First-principles data

Zn3(OH)2F4 [Pnnm] | r²SCAN | avg. Bader vol. (Zn) 8.8 Å^3 | avg. Bader vol. (O) 13.3 Å^3 | avg. Bader vol. (H) 2.0 Å^3 | avg. Bader vol. (F) 13.1 Å^3
La2Fe2P2N [C2/m] | r²SCAN | avg. Bader vol. (La) 20.8 Å^3 | avg. Bader vol. (Fe) 11.6 Å^3 | avg. Bader vol. (P) 22.5 Å^3 | avg. Bader vol. (N) 12.7 Å^3
Sc4AsTe4 [C2/m] | r²SCAN+rVV10 | avg. Bader vol. (Sc) 11.7 Å^3 | avg. Bader vol. (As) 31.9 Å^3 | avg. Bader vol. (Te) 39.1 Å^3
Ag4BaBr6 [I-42m, no. 121] | r²SCAN+rVV10 | avg. Bader vol. (Ag) 22.3 Å^3 | avg. Bader vol. (Ba) 28.1 Å^3 | avg. Bader vol. (Br) 34.5 Å^3
CeFe4As12 [Im-3] | r²SCAN | avg. Bader vol. (Ce) 19.0 Å^3 | avg. Bader vol. (Fe) 11.0 Å^3 | avg. Bader vol. (As) 18.3 Å^3
Al3InY4 [P4/mmm, no. 123] | r²SCAN | avg. Bader vol. (Y) 18.0 Å^3 | avg. Bader vol. (In) 33.0 Å^3 | avg. Bader vol. (Al) 29.5 Å^3
BaIrO3 (barium iridate) [C2/c, no. 15] | r²SCAN | avg. Bader vol. (Ba) 21.4 Å^3 | avg. Bader vol. (Ir) 12.2 Å^3 | avg. Bader vol. (O) 11.6 Å^3
K3NdS6Tm2 [C2/m, no. 12] | r²SCAN+rVV10 | avg. Bader vol. (K) 20.7 Å^3 | avg. Bader vol. (Nd) 18.9 Å^3 | avg. Bader vol. (Tm) 14.6 Å^3 | avg. Bader vol. (S) 32.8 Å^3
Rb4AuSb [C2/c] | r²SCAN | avg. Bader vol. (Rb) 34.7 Å^3 | avg. Bader vol. (Au) 43.6 Å^3 | avg. Bader vol. (Sb) 83.4 Å^3
Ti5GaAl2 [I4/mmm] | r²SCAN | avg. Bader vol. (Ti) 13.5 Å^3 | avg. Bader vol. (Ga) 22.5 Å^3 | avg. Bader vol. (Al) 19.4 Å^3
Mg2Nb2O7 [C2/m, no. 12] | r²SCAN | avg. Bader vol. (Mg) 5.1 Å^3 | avg. Bader vol. (Nb) 10.3 Å^3 | avg. Bader vol. (O) 16.8 Å^3
BiCaLa2N [P4/mmm, no. 123] | r²SCAN+rVV10 | avg. Bader vol. (Ca) 14.8 Å^3 | avg. Bader vol. (La) 24.6 Å^3 | avg. Bader vol. (Bi) 47.0 Å^3 | avg. Bader vol. (N) 16.4 Å^3
KNpSe3Zn [Cmcm, no. 63] | r²SCAN+rVV10 | avg. Bader vol. (K) 21.7 Å^3 | avg. Bader vol. (Zn) 14.4 Å^3 | avg. Bader vol. (Np) 21.7 Å^3 | avg. Bader vol. (Se) 36.6 Å^3
Au6Cu2Pt [C2/m, no. 12] | r²SCAN | avg. Bader vol. (Pt) 17.3 Å^3 | avg. Bader vol. (Cu) 11.2 Å^3 | avg. Bader vol. (Au) 17.3 Å^3
GaRh2Sr2 [C2/c, no. 15] | r²SCAN | avg. Bader vol. (Sr) 19.7 Å^3 | avg. Bader vol. (Rh) 27.4 Å^3 | avg. Bader vol. (Ga) 20.7 Å^3
Br6NaRbSr2 [R3, no. 146] | r²SCAN+rVV10 | avg. Bader vol. (Rb) 29.0 Å^3 | avg. Bader vol. (Na) 10.3 Å^3 | avg. Bader vol. (Sr) 19.7 Å^3 | avg. Bader vol. (Br) 46.0 Å^3
Sr2Pd3ZnSb4 [P-4m2] | r²SCAN | avg. Bader vol. (Sr) 19.8 Å^3 | avg. Bader vol. (Pd) 23.0 Å^3 | avg. Bader vol. (Zn) 17.1 Å^3 | avg. Bader vol. (Sb) 27.8 Å^3
Ruddlesden-Popper Sr2HfO4 [I4/mmm] | r²SCAN | avg. Bader vol. (Sr) 17.5 Å^3 | avg. Bader vol. (Hf) 9.5 Å^3 | avg. Bader vol. (O) 15.5 Å^3
TiSe5 [Cmcm] | r²SCAN+rVV10 | avg. Bader vol. (Ti) 9.4 Å^3 | avg. Bader vol. (Se) 27.1 Å^3
C10H10FN2O2V [C2/c] | r²SCAN+rVV10 | avg. Bader vol. (N) 12.5 Å^3 | avg. Bader vol. (H) 5.6 Å^3 | avg. Bader vol. (V) 7.4 Å^3 | avg. Bader vol. (C) 10.6 Å^3 | avg. Bader vol. (O) 18.3 Å^3 | avg. Bader vol. (F) 15.9 Å^3
CaEuPb2 [P4/mmm] | r²SCAN | avg. Bader vol. (Ca) 16.0 Å^3 | avg. Bader vol. (Eu) 22.8 Å^3 | avg. Bader vol. (Pb) 41.4 Å^3
Rh7Sn6Y4 [Im-3m, no. 229] | r²SCAN | avg. Bader vol. (Y) 14.8 Å^3 | avg. Bader vol. (Rh) 20.8 Å^3 | avg. Bader vol. (Sn) 21.4 Å^3
La3Zn3Al8 [Immm] | r²SCAN | avg. Bader vol. (La) 23.1 Å^3 | avg. Bader vol. (Zn) 20.9 Å^3 | avg. Bader vol. (Al) 19.5 Å^3
CsBiCuBr6 [P1] | r²SCAN+U+rVV10 | avg. Bader vol. (Cs) 38.9 Å^3 | avg. Bader vol. (Bi) 21.9 Å^3 | avg. Bader vol. (Cu) 12.6 Å^3 | avg. Bader vol. (Br) 37.6 Å^3
K2SnS6O21 [P-3] | r²SCAN | avg. Bader vol. (K) 20.5 Å^3 | avg. Bader vol. (Sn) 9.6 Å^3 | avg. Bader vol. (S) 3.9 Å^3 | avg. Bader vol. (O) 17.3 Å^3
Am4Mn3NiO12 [P-1, no. 2] | r²SCAN+U | avg. Bader vol. (Ni) 8.2 Å^3 | avg. Bader vol. (Mn) 7.1 Å^3 | avg. Bader vol. (Am) 16.6 Å^3 | avg. Bader vol. (O) 11.2 Å^3
Ni7Ge8 [P2/m] | r²SCAN | avg. Bader vol. (Ni) 11.6 Å^3 | avg. Bader vol. (Ge) 15.4 Å^3
C20H24N2O6 [P-1] | r²SCAN+rVV10 | avg. Bader vol. (C) 9.3 Å^3 | avg. Bader vol. (H) 6.3 Å^3 | avg. Bader vol. (O) 13.7 Å^3 | avg. Bader vol. (N) 14.1 Å^3
CaSi3Y [Cmcm, no. 63] | r²SCAN | avg. Bader vol. (Ca) 14.4 Å^3 | avg. Bader vol. (Y) 16.3 Å^3 | avg. Bader vol. (Si) 24.3 Å^3
C34H22N6O14Zn4 [P-1, no. 2] | r²SCAN+rVV10 | avg. Bader vol. (Zn) 10.3 Å^3 | avg. Bader vol. (C) 9.4 Å^3 | avg. Bader vol. (O) 16.0 Å^3 | avg. Bader vol. (N) 11.5 Å^3 | avg. Bader vol. (H) 5.3 Å^3
Ti3Ru2Zn [P4/mmm] | r²SCAN | avg. Bader vol. (Ti) 9.9 Å^3 | avg. Bader vol. (Ru) 20.4 Å^3 | avg. Bader vol. (Zn) 17.6 Å^3
BrHHfTe [R3m, no. 160] | r²SCAN+rVV10 | avg. Bader vol. (Hf) 12.9 Å^3 | avg. Bader vol. (H) 6.0 Å^3 | avg. Bader vol. (Te) 34.5 Å^3 | avg. Bader vol. (Br) 29.8 Å^3